Calculated properties

With RPBE, we obtain for boron monoarsenide (BAs) (#216) (fully relaxed (111)[11-2] shear deformation) (remark: the same calculation in r2SCAN missed its lab check; another distortion may set in much earlier) an ideal shear strength τ_max (first peak of true stress vs. strain) of 18.3 GPa. Calculations on the reaction [C4H9O3P]H* + Hf(NMe2)4 → [C4H9O3P]Hf(NMe2)3* + HNMe2 (Hf(NMe2)4 = tetrakis(dimethylamido)hafnium) at a full inhibitor layer of butylphosphonic acid (bound by BuPO3H2 + OH* → PC4H10O3* + H2O; 0.7 per nm²) on methylated amorphous SiO2 with 2.8 × 10¹⁴ Si-CH3/cm² and 1.4 × 10¹⁴ OH/cm² (SiOCH model) (1.45 nm² surface unit cell) with r2SCAN+rVV10 (remark: not checked against measurements; from a constrained structure, not a true saddle; one patch of a glass that a learned potential made; the slab may have a lower form) yield an apparent activation energy relative to the separated reactants of -1.03 eV. With ωB97M-V//ωB97X-D3(BJ), we obtain for gaseous Ru(EtCp)Me(CO)2 (name: dicarbonyl(ethylcyclopentadienyl)(methyl)ruthenium) (remark: not checked against measurements) an IE_v of 8.09 eV, an adiabatic ionization energy of 7.56 eV, an adiabatic electron affinity of 0.05 eV and a vertical detachment energy of the anion of 0.91 eV. Calculations on LuCd3 (#63) (r2SCAN-relaxed structure, c < a < b) with DFT-r2SCAN yield a vF (Fermi-surface average) of 8.14 ×10⁵ m/s. With DFT-r2SCAN, we obtain for the I2 stacking fault on (0001) in Ge (P63/mmc) an expansion normal to the fault plane of -0.05 Å. Calculations on the splitting of CH2NH2* into CH2* and NH2* on the C54-TiSi2(111) surface with silicon as the outermost layer with rev-vdW-DF2 (remark: not checked against measurements) yield a ΔE of reaction with adsorbates at infinite separation of -0.57 eV. Calculations on the surface reaction Ir(CH2CHCH2)* → Ir(CH2CCH2)* + H* on the Si-terminated IrSi(011) surface (axes b < a < c) with rev-vdW-DF2 (remark: the barrier may be too low, as DFT didn't follow the whole path) yield a breaking C-H bond distance at the TS of 1.62 Å, a magnitude of the imaginary frequency at the transition state in the rigid-slab approximation of 930 cm^-1, a net Bader charge of the adsorbate at the transition state of -0.76 e and a zero-point vibrational energy correction to the forward reaction barrier of -0.19 eV. With DFT-HSE06, we obtain for a vacancy of N next to a vacancy of Si in beta-Si3N4 (P63/m) (charge +1, spin 1, on the N site with 3 Si at a mean 1.73 Å, about C1 symmetry, nucleus: Si with 4 N at 1.69 to 1.74 Å, 1.69 Å from the atom with the most spin) an atomic spin population (Voronoi partitioning) of 0.012 electrons, a s-projected spin magnetization within the atom's PAW sphere of -0.003 electrons, a l = 1 component of the spin population in the atom's PAW sphere of -0.003 electrons and a d-orbital spin population in the atom's PAW sphere of 0.011 electrons. Calculations on an O atom (bonded to 3 In; 2.80 Å from the defect) at interstitial H (charge +1; as a hydroxyl; nearest metals In at 2.6 Å, In at 2.8 Å, In at 2.9 Å, In at 3.2 Å and In at 3.3 Å) in amorphous In2O3 (a-In2O3) with DFT-r2SCAN (remark: not checked against measurements; a learned potential made the glass; without the cell's charged background, about 0.2 eV higher per unit of positive charge; with the core hole its sign may differ) yield an O 1s BE shift (initial state only) vs. mean O BE of the defect-free film of -0.41 eV and an O 1s binding energy shift in the initial-state approximation, relative to the same atom without the defect of -0.04 eV. With DFT-HSE06, we obtain for the F_O defect in a-In-Zn-O (In/Zn = 2/1) (Fermi energy set to the CBM, with respect to ½F2 and ½O2) (remark: a learned potential made the glass; not checked against measurements; some sites trap no further electrons) a standard deviation of the formation energy over sites, charge state +1 of 0.29 eV. Calculations on a Cl atom (bonded to Hf of the surface; accepting an H bond from O) of reacted SiH3Cl (split into SiH3 (on Hf and O) and Cl (on Hf)) on (-111)-oriented monoclinic HfO2 after surface hydroxylation (2.3 × 10¹⁴ terminal and 2.3 × 10¹⁴ bridging OH groups/cm²) (adsorbate coverage of 0.76 per nm²) with r2SCAN ΔSCF on r2SCAN+rVV10 geometries (remark: its lab check passed, but had no case like this; other products may be lower) yield an EB(Cl 2p3/2) (adsorbate-free surface E_vac = 0, calibrated to one experimental line) of 202.79 eV. With HISS, we obtain for substitutional In on the Ga site adjacent to a missing N atom in gallium(III) nitride (GaN) (total magnetic moment 1 μB for q = +2 and 0 μB for q = +1) a mass-weighted structural difference ΔQ = (Σ mi ΔR_i²)^½ between charge states +2 and +1 of 3.53 amu^½ Å and a largest atom displacement on changing charge state, +2/+1 of 0.21 Å. With r2SCAN+rVV10, we obtain for the perovskite phase of SrTiO3 ((111) film at +0.5% biaxial strain, space group Cc, pseudocubic axes a ≤ b ≤ c) (remark: this method missed its lab check; functionals disagree on how polar it is; the cell is polar, so this may be a frozen ferroelectric's response; its symmetry isn't settled; r2SCAN+rVV10 missed a lab check of how strain shifts anatase's soft mode; omits the quantum motion that keeps real SrTiO3 non-polar) an ω_soft (E ∥ a) of 27 cm^-1, a b-axis soft-mode frequency of 26 cm^-1, a soft-mode frequency (E ∥ c) of 26 cm^-1, a Δε_soft/ε_ion along a of 0.24, a relative weight of the soft mode in the phonon part of the permittivity (E ∥ b) of 0.40 and a proportion of the ionic dielectric response along c arising from the soft phonon of 0.40. With DFT (LDA), we obtain for P42/nmc tetragonal Hf0.5Zr0.5O2, Be on 6.25% of cation sites, compensating O vacancies on 3.12% of O sites (zero stress, one Hf15Zr15Be2O62 special quasirandom structure (SQS)) (remark: not checked against measurements) a ⟨ε∞⟩ of 5.20. With HSE06 on r2SCAN geometries, we obtain for an O atom (bonded to 2 In and 1 Ga at 1.90 to 2.09 Å) in amorphous multicomponent oxide with In, Ga and Zn cations in a mole ratio of 4:1:1 (sample 3, generated by quenching, no defect introduced) (remark: such values missed their lab check; a learned potential made the glass) a ¹⁷O C_Q of 4.99 MHz. With r2SCAN+rVV10, we obtain for a shorted capacitor of tetragonal (P4mm) BaTiO3 (001) between Ni-ended NiAl(001) electrodes (16 cation planes thick, ending in TiO2 below and BaO above, CsCl-type NiAl strained to fit the film, abrupt single-domain model, polarized toward the top interface, planes counted from the interface that the polarization points away from) (remark: not checked against measurements) a Fermi-level density of states of cation layer 13 of 0.00084 per eV per cation, a Fermi-level density of states of cation layer 14 of 0.00025 per eV per cation, a Fermi-level density of states of cation layer 15 of 0.012 per eV per cation and a Fermi-level density of states of cation layer 16 of 0.024 per eV per cation. With HSE06 on r2SCAN geometries, we obtain for an O atom (bonded to 3 In and 1 Ga; to 2 In and 1 Ga without the defect; 3.36 Å from the defect) at an O vacancy holding two H (charge +2; as one H on metal and a hydroxyl; the missing O was bonded to 2 In and 1 Ga; nearest metals Ga at 1.9 Å, In at 2.3 Å, In at 2.3 Å, Ga at 3.6 Å and In at 3.7 Å) in amorphous In-Ga oxide (In:Ga = 1:1) (remark: such values missed their lab check; a learned potential made the glass) a ¹⁷O C_Q of -1.94 MHz. With RPBE on r2SCAN+rVV10 geometries, we obtain for one Li atom on free-standing monolayer 1T-HfS2 with two S vacancies, one in each face and as close as they can be (remark: the same calculation in r2SCAN+rVV10 missed its lab check; a site away from the opening is lower) an Eb at the lowest-energy site, relative to the free atom (positive = bound) of 2.46 eV and an energy of the most strongly bound site measured from the adatom state on the pristine sheet of 0.14 eV. Calculations on the gas-phase insertion reaction of SiF2 with GeCl4 giving GeCl3SiClF2 with transition-state theory with Eckart tunneling on ωB97M-V//ωB97X-D3(BJ) (remark: this method missed its lab check on rates; may be far slower at low pressure) yield a log₁₀[k∞(100 °C)/(cm³ molec⁻¹ s⁻¹)] of -22.4, a log₁₀[k∞(200 °C)/(cm³ molec⁻¹ s⁻¹)] of -20.7, a log₁₀[k∞(300 °C)/(cm³ molec⁻¹ s⁻¹)] of -19.5 and a log₁₀[k∞(400 °C)/(cm³ molec⁻¹ s⁻¹)] of -18.7. With harmonic transition-state theory on RPBE//rev-vdW-DF2, we obtain for the reaction SiH2Cl2* → SiH2Cl* + Cl* on Co/Si-terminated CoSi(100) (remark: it probably has a faster way to split) a 200 °C forward rate constant, log10(k/s⁻¹) of 9.0, a 300 °C forward rate constant, log10(k/s⁻¹) of 9.7, a 400 °C forward rate constant, log10(k/s⁻¹) of 10.2, a log10 of the reverse reaction rate per site in s⁻¹ at unit coverages and 300 °C of 9.2 and a log10 of the reaction probability per gas-surface collision at 300 °C of -1.3. With ωB97M-V//ωB97X-D3(BJ), we obtain for the gas-phase dissociative electron attachment e⁻ + GaCl(OiPr) → GaCl + OiPr⁻ (remark: not checked against measurements) a thermochemical threshold Eth(0 K) of -0.28 eV. With DFT-r2SCAN, we obtain for Si at the Σ3 (112)[1-10] symmetric tilt grain boundary in fcc Ir (substituting for Ir 0.5 Å from the boundary plane, one solute atom per 0.72 nm²) (remark: this method missed its lab check) a segregation energy from substitutional solution in bulk iridium (negative when the solute is bound) of -0.39 eV. With DD-RSH-CAM, we obtain for Ta at an interstitial site in fluorite calcium difluoride (remark: a lower state may be missing; this method missed its lab check on levels) a zero-phonon energy for hole capture at a centre of charge +3 of 6.75 eV, a Franck–Condon shift for hole capture at charge +3 of 2.20 eV, a mean phonon energy ħω for hole capture at q = +3 of 52 meV, a Huang–Rhys factor (lower bound) for hole capture in the +3 charge state of 42.3, a classical barrier for nonradiative hole capture in charge state +3 of 2.35 eV and a luminescence band maximum for radiative capture of a hole by the defect with charge +3 of 4.55 eV. With detailed balance with unit sticking on r2SCAN+rVV10//rev-vdW-DF2, we obtain for Ru(C6H6)(chd) adsorbed on Ru(10-15) (chd: 1,3-cyclohexadiene) (remark: the same calculation in rev-vdW-DF2 missed its lab check on binding energies; some starts fell apart, so it may be short-lived) a common logarithm of the desorption rate coefficient k_des in s⁻¹ at 200 °C of -32.3, a common logarithm of the desorption rate coefficient k_des in s⁻¹ at 300 °C of -23.5 and a common logarithm of the desorption rate coefficient k_des in s⁻¹ at 400 °C of -17.3. Calculations on the gas-phase dissociative ionization e⁻ + APTES → CH3CH2OSi(O)(OCH2CH3)CH2CH2CH2NH2⁺ (rearranged) + C2H5 + 2 e⁻ (parent molecule: (3-aminopropyl)triethoxysilane) with B2GP-PLYP-D3(BJ)//ωB97X-D3(BJ) (remark: not checked against measurements) yield a thermochemical threshold Eth(0 K) of 7.87 eV. With DFT-r2SCAN, we obtain for an O atom (bonded to 2 In and 2 Zn; 2.64 Å from the defect) at an O vacancy (charge +2; the missing O was bonded to 3 In and 1 Zn; nearest metals Zn at 1.9 Å, In at 2.3 Å, In at 2.4 Å, In at 2.6 Å and In at 3.4 Å) in amorphous multicomponent oxide with In, Ga and Zn cations in a mole ratio of 3:1:2 (remark: such values missed their lab check; a learned potential made the glass; includes a lasting rearrangement of the glass) a ¹⁷O C_Q of -3.00 MHz and an EFG asymmetry parameter η of 0.74. With DFT-HSE06, we obtain for a near-interface N dangling bond back-bonded to three Ga for Si3N4 on polar GaN faces (0.9 Å into the GaN from interface 2, the N face, (000-1), of GaN against Si3N4, total charge 0, reaction: N• + H2 → N-H + H) (remark: one path at one site in one model; the released atom ends up bonded, not free; an end point may not be fully relaxed; more than one step, with one saddle converged; not checked against measurements) an energy of the transition state with respect to the neutral dangling bond plus free H2 of 0.44 eV. Calculations on substitutional As on the O site in monoclinic gallia (ground-state structure at each charge state q) with DFT-HSE06 (remark: not checked against measurements) yield a ΔV_rel (q = -1, EF = EV) of 18.7 Å^3, a charge-state -1 relaxation volume, Fermi level pinned to the conduction band edge of 11.3 Å^3, a dΔE_f/dε for (001) in-plane biaxial strain (positive in tension), q = -1, εF = 0 at the VBM of -173 meV/% and a strain derivative of the defect formation energy under uniaxial tension along [100], charge state -1, Fermi level at the VBM of -15 meV/%. Calculations on Mo(CH2CHCHCH2)3(g) + 12 O2(g) → Mo(s) + 12 CO2(g) + 9 H2(g) with CCSD(T) with measured sublimation enthalpies yield an enthalpy of reaction at 298 K of -52.84 eV. With CCSD(T)//PBE0-D3(BJ), we obtain for the gas-phase reaction Rh(allyl)(chd) + H2 → RhH(chd) + propene (chd: 1,3-cyclohexadiene) (remark: not checked against measurements; a lower saddle may have been missed; oxidative addition wasn't searched) a ΔH‡ (298 K), one step, relative to separated reactants of 175.9 kJ mol⁻¹. Calculations on H at an interstitial site adjacent to N at an interstitial site in elemental silicon (Si) (charge 0, C1 symmetry, local vibrational mode: the highest of 4, mainly a stretch of N-H) with DFT-r2SCAN (remark: the structure may be metastable in r2SCAN) yield a harmonic wavenumber of 3381 cm^-1, a vibrational wavenumber in the harmonic approximation using a cell with 64 sites and a single k point of 3405 cm^-1, a harmonic LVM frequency ω after D-for-H substitution at the defect of 2469 cm^-1 and a ν̃_harm (¹⁴N → ¹⁵N at the defect's N) of 3374 cm^-1. Calculations on Ga-site-doped InGaZnO4 (R3m, Zr/(Zr + Ga) = 4 at.%, N_Zr = 4.9×10²⁰ cm⁻³) (Ga/Zn layer-ordered crystal, periodic neutral dopants, pristine r2SCAN cell, no SOC) with TASK on r2SCAN geometries (remark: not checked against measurements) yield a change in VBM energy due to doping, with the host atom cores as reference of -0.020 eV, a Bloch spectral weight of the VB edge of 97 %, a Zr share of the VB edge of 0.0 %, a ΔEC on doping (host-core aligned) of 0.005 eV, a Bloch spectral weight of the CB edge of 98 % and a Zr-projected weight of the conduction-band edge of 0.3 %.